Calculated properties

tetragonal Li2PdH2 (I4/mmm, No. 139) by r2SCAN => phonon-limited resistivity at room temperature along the most conductive direction (r2SCAN, with any spin-orbit correction) 7.35 μΩ·cm
monoclinic Cu2ZnSiTe2S2 (C2, No. 5) by HSE06 => calculated electronic band gap 1.6 eV
hexagonal Ta2MnFe3 (P63/mmc, No. 194) by r2SCAN => formation energy from the elements -0.1 eV/atom
cubic CdSc2Se4 (Fd-3m, No. 227) by strained cells' stresses (r2SCAN+rVV10) => AMSET input longitudinal modulus 95 GPa
Pt2Si3 (P63/mmc) by r2SCAN => volume per atom 16 Å³/atom
Ba3ZnO4 (R-3c) by r2SCAN => κ_L along the highest-κ direction at room temperature (r2SCAN, BTE) 1.91 W/m-K
cubic WFe (Pm-3m, No. 221) by r2SCAN => formation energy from the elements 0.2 eV/atom
orthorhombic Cu3In (Pmmn, No. 59), (021) surface plane by r2SCAN => electron work function 4.5 eV
rock-salt TiN (Fm-3m) by r2SCAN => r2SCAN pairing gap variation over the Fermi surface, with spin-orbit correction if any 36 %, intrinsic London penetration depth 33 nm, r2SCAN superconducting coherence length in the clean limit, including any spin-orbit correction 49 nm, λ⟨ω²⟩ (r2SCAN, with any SOC correction) 1271 meV², ω_log (r2SCAN, with any SOC correction) 33.6 meV
NaAgGa2O4 (P-3m1), temperature: 900, bands: hse06, carriers: electrons, doping: 19 by derived from AMSET without the carriers' screening of phonons (r2SCAN's bands fitted to HSE06's, with spin-orbit coupling), and from the phonons' Boltzmann equation (r2SCAN) => n-type zT_max at 900 K with κ_lat extrapolated from 300 K 0.0452
monoclinic Cs5Bi2Sb2 (C2/m, No. 12) by r2SCAN+rVV10 => formation energy from the elements -0.6 eV/atom
SnSi2O6 (C2/c) by r2SCAN => ε_elec from r2SCAN 2.90
SmZnSn (P63/mmc) by r2SCAN => second-highest principal plasma energy divided by the highest 1, solar absorptivity of a planar surface 48 %, visible light transmission (VLT) at 10 nm film thickness 24 %, negative of the ratio of the real to the imaginary part of the permittivity at 800 nm 0.00, power reflection coefficient at 800 nm 55 %, difference in %R between polarizations (λ = 800 nm) 9 points
skutterudite Sn3Ir2Te3 by r2SCAN+rVV10 => density ρ 9.08 g cm⁻³, energy relative to competing phases -74 meV/atom, E_coh 4.59 eV/atom
TiNb3C4 (R-3m), spin-orbit: if heavy by phonons alone in r2SCAN, at 300 K => phonon-limited electrical resistivity at room temperature (r2SCAN, including any spin-orbit correction) 25.76 μΩ·cm, conduction-electron mean free path at room temperature calculated with r2SCAN plus any correction for spin-orbit interaction 3.7 nm
alamosite (lead metasilicate) by r2SCAN0 => formation energy from the elements -2.4 eV/atom [experimental value: formation enthalpy = -273.83 kcal/mol (alamosite)]
ErCoGe2 (Cmcm) by r2SCAN (remark: 4f moments left out) => magnetic moment per atom 0.0 Bohr magnetons per atom
monoclinic CdSiAsP (Cc, No. 9) by r2SCAN+rVV10 => volume per atom 22 Å³/atom
orthorhombic ordered Mg0.5Cd0.25Zn0.25O (Pmn21, No. 31) by r2SCAN => bulk elastic modulus 126 GPa
rhombohedral ordered Ba0.75Ca0.25O (R-3c, No. 167), (0001) surface plane by r2SCAN => surface energy γ 0.2 J m-2
monoclinic gallium(III) sulfide (Cc, No. 9) by HSE06 => calculated electronic band gap 2.9 eV [experimental value: band gap = 3.2 eV]
cubic Zn4OS3 (P-43m, No. 215) by TASK => calculated TASK lowest direct band gap minus fundamental band gap 0.00 eV
10H-zinc sulfide (P63mc, No. 186), (11-20) surface plane by r2SCAN => IP 6.3 eV [experimental value: ZnS (phase not stated): ionisation energy = 7.6 eV]
tetragonal Tm2MgGe2 (P4/mbm, No. 127), (221) surface plane by r2SCAN => electron work function 3.8 eV